{"formula": "wurtzite aluminum nitride", "case": "lithium atom occupying an aluminum lattice site, charge -2, atom: N with 3 Al at 1.81 to 1.82 Å and 1 Li at 2.02 Å, 2.0 Å from the defect", "xc": "DFT-r2SCAN", "Bader charge of N (ground state) [e]": -2.35, "change in the Bader charge of N (from the perfect crystal) [e]": 0.05}
{"formula": "additional N atom in a-WN", "case": "in one cell, at the most stable site, with nearby atoms W 2.00, W 2.05, W 2.06, W 2.15 Å away", "xc": "DFT-r2SCAN", "remark": "a learned potential made the glass", "Bader charge of N [e]": -1.36, "rough partial volume of N [Å³]": 4.6, "largest displacement of a host atom (one of W) [Å]": 0.16}
{"formula": "OH-terminated amorphous SiO₂ (4.1 OH nm⁻²)", "case": "N atom (in C4H13N2Si; bonded to 2 C and Si; accepting an H bond from O) of the adsorbed product of the step O-H* + SiH(NMe2)3 → O-SiH(NMe2)2* + HNMe2, coverage 0.69 per nm²", "xc": "r2SCAN on r2SCAN+rVV10 geometries", "remark": "one small patch, and a learned potential made the glass; the surface is metastable, as it has a lower form; the product may have lower forms", "Bader charge of N (ground state) [e]": -1.49, "Bader charge of N (with the core hole, counting its charge) [e]": -1.32, "adsorbate's gain of Bader electrons with the core hole (which overstates the charge transfer)": 0.13}
{"formula": "Si", "sg": "Fd-3m", "case": "N on Si's site at the extrinsic stacking fault on (111), charge +1", "xc": "r2SCAN (VASP)", "Bader charge of N (on the site nearest the fault plane) [e]": -2.1, "shortest N-Si distance (on the site nearest the fault plane) [Å]": 2.021, "displacement of N off its site (on the site nearest the fault plane) [Å]": 0.00, "Bader charge of N (far from the fault) [e]": -2.1, "shortest N-Si distance (far from the fault) [Å]": 2.022, "displacement of N off its site (far from the fault) [Å]": 0.00}
{"formula": "wurtzite gallium(III) nitride", "sg": "P6₃mc", "case": "antimony atom occupying a gallium lattice site, charge +2, atom: N with 1 Sb at 1.99 Å and 3 Ga at 2.01 to 2.02 Å, 2.0 Å from the defect", "xc": "DFT-r2SCAN", "Bader charge of N (ground state) [e]": -1.57, "change in the Bader charge of N (from the perfect crystal) [e]": 0.04}
{"formula": "clean β-Si₃N₄(0001) surface", "case": "surface N atom (bonded to 2 Si, and to Si of the adsorbate; 0.2 Å below the adsorbate-free surface's top heavy atom) beside reacted SiH2Cl2 (split into ClH2Si (on N and Si) and Cl (on Si)), coverage 0.67 per nm²", "xc": "r2SCAN on r2SCAN+rVV10 geometries", "remark": "the surface is metastable, as it has a lower form; other products may be lower", "Bader charge of N (ground state) [e]": -2.30, "Bader charge of N (with the core hole, counting its charge) [e]": -1.73}
{"formula": "sinoite (disilicon dinitride oxide)", "case": "titanium atom occupying a silicon lattice site, charge 0, atom: N with 2 Si at 1.71 Å and 1 Ti at 1.87 Å, 1.9 Å from the defect", "xc": "DFT-r2SCAN", "Bader charge of N (ground state) [e]": -2.04, "change in the Bader charge of N (from the perfect crystal) [e]": 0.27}
{"formula": "bare non-crystalline InGaZnO₄", "case": "N atom (in C10H30N5Ta; bonded to 2 C and Ta; one of 3 alike) of reacted Ta(NMe2)5 (split into C8H24N4Ta (on Ga and O) and C2H6N (on Ga)), coverage 0.86 per nm²", "xc": "r2SCAN on r2SCAN+rVV10 geometries", "remark": "one small patch, and a learned potential made the glass; other products may be lower", "Bader charge of N (ground state) [e]": -1.26, "Bader charge of N (with the core hole, counting its charge) [e]": -1.19, "adsorbate's gain of Bader electrons with the core hole (which overstates the charge transfer)": 0.18, "range of the initial-state N 1s shifts over the like atoms (highest less lowest) [eV]": 0.25}
{"formula": "diamond-cubic germanium", "case": "complex of substitutional arsenic and substitutional nitrogen, at the measured lattice, charge 0, atom: N with 3 Ge at 1.94 to 1.95 Å, part of the defect", "xc": "DFT-r2SCAN", "Bader charge of N (ground state) [e]": -1.38}
{"formula": "HZO", "sg": "Pc", "case": "complex of a nitrogen atom occupying an oxygen lattice site and an oxygen-site vacancy, polar orthorhombic phase, Hf and Zr in alternate (001) planes, charge +3, on the O site with 2 Hf at 2.04 to 2.14 Å and 1 Zr at 2.17 Å and the O site with 2 Zr at 2.03 to 2.16 Å and 1 Hf at 2.13 Å, atom: N with 1 O at 1.51 Å, 2 Hf at 2.17 to 2.34 Å and 1 Zr at 2.19 Å, part of the defect", "xc": "DFT-r2SCAN", "Bader charge of N (ground state) [e]": -0.96}
{"formula": "clean (0001) face of Al₂O₃ in the alpha phase", "case": "N atom (in C3H8N; bonded to 2 C, and to Al of the surface) of the adsorbed product of the step Hf(NEtMe)4 → Hf(NEtMe)3* + NEtMe*, coverage 0.73 per nm²", "xc": "r2SCAN on r2SCAN+rVV10 geometries", "remark": "the product may have lower forms", "Bader charge of N (ground state) [e]": -1.48, "Bader charge of N (with the core hole, counting its charge) [e]": -1.30, "adsorbate's gain of Bader electrons with the core hole (which overstates the charge transfer)": 0.14}
{"formula": "silicon carbide", "sg": "P6₃mc", "case": "N_C at a single Shockley stacking fault (1SSF) of type (4,2) on (0001), 6H polytype, Zhdanov numbers counted towards the Si face, charge +1", "xc": "DFT-r2SCAN", "Bader charge of N (on the site nearest the fault plane) [e]": -2.38, "distance from N to its nearest atom (on the site nearest the fault plane) [Å]": 1.909, "Bader charge of N (far from the fault) [e]": -2.38, "distance from N to its nearest atom (far from the fault) [Å]": 1.908}
{"formula": "pristine TiN (100) facet", "case": "N atom (bonded to 2 C and Hf, and to Ti of the surface; N-C 1.46 Å, N-Hf 2.10 Å, N-surface Ti 2.39 Å) of intact adsorbed Hf(NMe2)4, coverage 0.86 per nm²", "xc": "r2SCAN on r2SCAN+rVV10 geometries", "remark": "the hole is probably overscreened in this small cell", "Bader charge of N (with the core hole, counting its charge) [e]": -1.21, "adsorbate's gain of Bader electrons with the core hole (which overstates the charge transfer)": 0.61}
{"formula": "Ir(111), with a quarter layer of O in fcc hollows (2×2)", "case": "N atom (bonded to N and C) of intact adsorbed benzotriazole, coverage 0.98 per nm²", "xc": "r2SCAN on r2SCAN+rVV10 geometries", "Bader charge of N (ground state) [e]": -0.55, "Bader charge of N (with the core hole, counting its charge) [e]": -0.75, "adsorbate's gain of Bader electrons with the core hole (which overstates the charge transfer)": 0.76}
{"formula": "hydroxylated monoclinic HfO2(-111), with 2.3 terminal OH and 2.3 bridging OH per nm²", "case": "N atom (in C4H12HfN2; bonded to 2 C and Hf) of the adsorbed product of the step O-H* + O-Hf(NMe2)3* → (O)2Hf(NMe2)2* + HNMe2 (earlier: Hf(NMe2)4 binds at O-H and loses NMe2 as HNMe2), coverage 0.76 per nm²", "xc": "r2SCAN on r2SCAN+rVV10 geometries", "remark": "the product may have lower forms", "Bader charge of N (ground state) [e]": -1.31, "Bader charge of N (with the core hole, counting its charge) [e]": -1.20, "adsorbate's gain of Bader electrons with the core hole (which overstates the charge transfer)": 0.22}
{"formula": "an extra N atom in amorphous Ru50Ta50", "case": "in one cell, at the most stable site, with nearby atoms Ta 2.03, Ta 2.07, Ta 2.15, Ta 2.22, Ta 2.22 Å away", "xc": "DFT-r2SCAN", "remark": "a learned potential made the glass", "Bader charge of N [e]": -1.71, "rough partial volume of N [Å³]": 6.3, "largest displacement of a host atom (one of Ta) [Å]": 0.41}